First-principles data

Calculations on V3Mn4C5 in P-3m1, #164 with r2SCAN meta-GGA yield a density of 6.21 g/cm³, an energy above competing phases of 53 meV/atom, a cohesive energy of 5.71 eV/atom and a states at Fermi level of 0.42 per eV per atom. With r²SCAN+rVV10, we obtain for In2SnO5 in P-1, #2 (without spin polarization) an energy of formation of -1.88 eV/atom. With r2SCAN meta-GGA, we obtain for BaCa2O3 in C2/m, #12 a density of 4.57 g/cm³ and a cohesive energy of 5.47 eV/atom. Calculations on Zn4CoMnGe3Te9 in Cm, #8 with r2SCAN meta-GGA yield a density of 5.62 g/cm³ and a cohesive energy of 2.84 eV/atom. With r²SCAN+rVV10, we obtain for Cu3Nb2N3S in P3m1, #156 an energy of formation of -0.47 eV/atom. With r2SCAN meta-GGA, we obtain for Hf2Ti3Co2Pd13 in P4/mmm, #123 an energy of formation of -0.66 eV/atom. Calculations on V2SiO4 in Fd-3m, #227 (transition: Néel) with r²SCAN fit to orders yield a mean-field Néel temperature by the fit to orders of 855 K and a Curie-Weiss temperature by the fit to orders of -2595 K. With the learned potential PET-MAD, at its own relaxed structure and not DFT's, we obtain for gallium monoxide in Pnnm, #58 a volume in a learned potential, at its own relaxed structure of 14.66 Å³ per atom, a formation energy in a learned potential, at its own relaxed structures of -1.707 eV per atom and an energy above rivals in a learned potential, at its own relaxed structures of 38 meV per atom. With r2SCAN meta-GGA, we obtain for the (111) facet of Cs4Sb2IBr2Cl9 in I-4m2, #119 (remark: may be polar) a surface energy of 0.11 J/m2. Calculations on ZnFeInO4 in P2_1/c, #14 with r²SCAN+U yield a largest atomic moment of 3.84 μB, a magnetisation of 0.00 T and a lead of parallel spins over the best other order of -115 meV per magnetic atom. With r2SCAN meta-GGA, we obtain for the (10-12) surface of Sc2Be2C2S in P63/mmc a surface energy of 1.53 J/m2. Calculations on LiCaAs in Pnma with r²SCAN+rVV10 yield a density of 3.34 g/cm³, an energy above competing phases of -85 meV/atom and a cohesive energy of 3.54 eV/atom. Calculations on HgBH3Te in I-4, #82 with r²SCAN+rVV10 yield a density of 5.50 g/cm³, an energy above competing phases of 88 meV/atom and a cohesive energy of 2.75 eV/atom. With r2SCAN meta-GGA, we obtain for MoFeSi in Ama2, #40 an energy of formation of -0.34 eV/atom. Calculations on Y2ZrN2S2 in P2_1/m, #11 with r²SCAN+rVV10 yield a density of 4.68 g/cm³, an energy above competing phases of 19 meV/atom and a cohesive energy of 6.52 eV/atom. Calculations on ThWN3 in Pnma with r2SCAN meta-GGA yield a bulk modulus of 276 GPa. With r²SCAN+U, we obtain for CaMoO3 in Pnma a largest altermagnetic splitting of 0.10 eV, a mean altermagnetic splitting of 0.014 eV and a lead of the best altermagnetic order over the best other of 1.7 meV per magnetic atom. Calculations on BF3·HF in P-1 with r²SCAN+rVV10 yield a density of 2.23 g/cm³, an energy above competing phases of 26 meV/atom and a cohesive energy of 4.54 eV/atom. Calculations on Cu5O4 in C2/m, #12 with r²SCAN+U yield an energy of formation of -0.66 eV/atom. Calculations on CTeO5 in P-1, #2 with r²SCAN+rVV10 yield a volume of 12.3 Å³/atom. With r2SCAN meta-GGA, we obtain for BaBiSnF7 in P2_1, #4 a net moment of 0.00 μB/atom. Calculations on YCu3O3 in P2/c, #13 with PET-MAD, harmonic, on a structure that the potential relaxed and DFT didn't yield a lowest optical phonon at Γ (negative if imaginary) by a learned potential of 41 cm⁻¹, a highest phonon at Γ without the LO shift by a learned potential of 668 cm⁻¹, a lowest phonon among the waves that double the cell (negative if imaginary) by a learned potential of 24 cm⁻¹, a most imaginary phonon (negative, or 0 if there is none) by a learned potential of 0 cm⁻¹, a top of the phonon spectrum by a learned potential of 677 cm⁻¹ and a mean phonon frequency by a learned potential of 286 cm⁻¹. With DFT (PBEsol), we obtain for the (110) facet of FeRhAl2 in P4/mmm, #123 a work function of 4.83 eV. Calculations on GeNbO4 in Cc, #9 with r2SCAN meta-GGA yield an energy of formation of -2.31 eV/atom.